First-principles data

Crystal; Symmetry; Case; Theory; Result
FeCr2S4; Fd-3m, no. 227; +1% uniaxial strain along [001], other dimensions held; PET-OMat-S (machine-learned potential); "total energy per atom referenced to zero strain 0.589 meV/atom; uniaxial stress (+ tensile, − compressive) 1.087 GPa"
Ir3WO8; Immm; -; r2SCAN+rVV10; "density of electronic states g(E) within roughly 0.4 eV on either side of the Fermi level 0.347 states/eV per atom; near-E_F spin polarization 23.62 %; maximum site-projected spin moment 0.366 Bohr magnetons"
AgCu; R-3m, no. 166; +0.75% uniaxial strain along [0001]; MEAM (force field); "total energy per atom referenced to zero strain 0.367 meV/atom; uniaxial stress (+ tensile, − compressive) 1.068 GPa"
PbSnCd2Se4; R3m, no. 160; -; PET-OMat-S (machine-learned potential); atomic volume 26.2 Å³/atom
GaAl2N3; Imm2, no. 44; -; HSE06+BSE; median of the energy distribution of optical transitions 7.792 eV
TiIrO3; R3c, no. 161; -; EV93; "density of electronic states g(E) within roughly 0.2 eV on either side of the Fermi level 0.555 states/eV per atom; near-E_F spin polarization 95.31 %; maximum site-projected spin moment 0.632 Bohr magnetons"
Hf3InC; Cmcm, no. 63; -; PET-OMat-S (machine-learned potential); lowest zone-center optical phonon frequency (negative if imaginary) 63.69 cm-1
CdHg4SeTe4; Imm2, no. 44; -1% biaxial strain in the (001) plane; DFT (PBEsol); atomic volume 33.0 Å³/atom